DFT results

| formula | case | functional | remark | ¹¹⁵In quadrupolar coupling constant C_Q [MHz] |
|---|---|---|---|---|
| InGaZnO4 quenched into the amorphous state at 270 K ps⁻¹ | In atom (bonded to 6 O; to 5 O without the defect; 2.87 Å from the defect) at interstitial H (charge -1; as a hydroxyl; nearest metals Ga at 2.5 Å, Zn at 2.6 Å, Zn at 2.7 Å, In at 2.7 Å and Zn at 2.8 Å) | LAK on r²SCAN geometries | such values missed their lab check, which had only other elements; a learned potential made the glass; it may ionize in a larger cell; metals trap two of the electrons, and in HSE06 such forms are almost never as stable as charge +1; includes a lasting rearrangement of the glass | 265 |
| In-Ga-Zn oxide (amorphous, 4:1:1 metal atomic ratio) | In atom (bonded to 6 O; 2.85 Å from the defect) at interstitial H (charge -1; as a hydroxyl; nearest metals In at 2.4 Å, Zn at 2.5 Å, In at 2.5 Å, In at 2.8 Å and In at 2.9 Å) | HSE06 on r²SCAN geometries | such values missed their lab check, which had only other elements; a learned potential made the glass; metals trap two of the electrons, and in HSE06 such forms are almost never as stable as charge +1; includes a lasting rearrangement of the glass | -269 |
| In-Ga-Zn oxide (amorphous, 3:1:1 metal atomic ratio) | In atom (bonded to 6 O at 2.14 to 2.30 Å), defect-free, quenched sample 2 | HSE06 on r²SCAN geometries | such values missed their lab check, which had only other elements; a learned potential made the glass | 170 |
| amorphous In-Ga-Zn oxide (In:Ga:Zn = 3:1:2) | In atom (bonded to 6 O at 2.10 to 2.38 Å), defect-free, quenched sample 4 | r²SCAN with semicore states | such values missed their lab check, which had only other elements; a learned potential made the glass | -262 |
| amorphous In-Ga-Zn oxide (In:Ga:Zn = 2:1:1) | In atom (bonded to 6 O; 3.55 Å from the defect) at an O vacancy (charge +2; the missing O was bonded to 1 In and 2 Ga; nearest metals Ga at 2.3 Å, In at 2.5 Å, Ga at 2.6 Å, In at 3.1 Å and In at 3.6 Å) | LAK on r²SCAN geometries | such values missed their lab check, which had only other elements; a learned potential made the glass | -225 |
| In2O3 with an amorphous structure | In atom (bonded to 6 O; 2.35 Å from the defect) at an O vacancy (charge +2; the missing O was bonded to 4 In; nearest metals In at 2.0 Å, In at 2.4 Å, In at 2.5 Å, In at 2.7 Å and In at 3.2 Å) | HSE06 on r²SCAN geometries | such values missed their lab check, which had only other elements; a learned potential made the glass; includes a lasting rearrangement of the glass | 306 |
| In-Ga-Zn oxide (amorphous, 10:1:1 metal atomic ratio) | In atom (bonded to 4 O at 1.98 to 2.09 Å), defect-free, quenched sample 3 | r²SCAN with semicore states | such values missed their lab check, which had only other elements; a learned potential made the glass | -297 |
| amorphous ternary oxide containing indium and zinc in a mole ratio of 5 to 1 | In atom (bonded to 5 O; to 6 O without the defect; 2.77 Å from the defect) at an O vacancy holding two H (charge +2; as one H on metal and a hydroxyl; the missing O was bonded to 4 In and 1 Zn; nearest metals Zn at 2.0 Å, In at 2.3 Å, In at 2.6 Å, In at 2.7 Å and In at 2.8 Å) | HSE06 on r²SCAN geometries | such values missed their lab check, which had only other elements; a learned potential made the glass | 226 |
| amorphous ternary oxide containing indium and zinc in a mole ratio of 2 to 1 | In atom (bonded to 5 O; to 6 O without the defect; 3.30 Å from the defect) at interstitial H (charge -1; as H on metal; nearest metals Zn at 1.7 Å, In at 2.0 Å, Zn at 2.7 Å, In at 2.8 Å and In at 3.2 Å) | LAK on r²SCAN geometries | such values missed their lab check, which had only other elements; a learned potential made the glass; usually not the lowest form at this charge; the sign means little, as η is near 1 | -161 |
| amorphous ternary oxide containing indium and gallium in a mole ratio of 3 to 1 | In atom (bonded to 6 O; 3.42 Å from the defect) at an O vacancy holding one H (charge +1; as H on metal; the missing O was bonded to 4 In; nearest metals In at 2.0 Å, In at 2.4 Å, In at 2.5 Å, In at 2.6 Å and In at 3.2 Å) | LAK on r²SCAN geometries | such values missed their lab check, which had only other elements; a learned potential made the glass | 198 |